DFT results

crystal	case	method	remark	result
Mn-segregated Mo(110)/Ru(0001) coincidence interface	one impurity atom per 1.05 nm², near-coincidence match of 15:16 surface cells, in-plane rotation 24.7°, misfit accommodated by straining the ruthenium 3% and 0.9%	r²SCAN	not checked against measurements; an idealized interface, with no sites tried inside the Ru	segregation energy at the preferred site with respect to the substitutional position in bulk Mo (negative = exothermic) -0.27 eV
Y impurity at the Σ9 (114)[1-10] symmetric tilt grain boundary in body-centered cubic Mo	Mo substitutional site, 1.5 Å off the boundary plane, 1 solute/0.84 nm²	r²SCAN	this method missed its lab check	segregation energy relative to a substitutional site in bulk Mo (negative = favorable segregation) -1.39 eV
Zn at the coincidence interface of Mo(110) with TiN(001)	most stable interstitial site, one solute atom per 0.84 nm², matched at 12:10 surface cells, rotated by 26.2°, TiN strained by -1.9% and -4.1%	r²SCAN	not checked against measurements; an idealized interface, with no sites tried inside the TiN	segregation energy relative to a substitutional site in bulk Mo (negative = favorable segregation) -0.63 eV
Ge segregant at the Ta-terminated Mo(110)/WC-type TaN(0001) coincidence interface	1 solute per 1.05 nm², 15:14 surface unit cell match, twist angle 0.4°, TaN strain 1.4% and -0.7%	RPBE	not checked against measurements; an idealized interface, with no sites tried inside the TaN	segregation energy at the preferred site with respect to the substitutional position in bulk Mo (negative = exothermic) -0.41 eV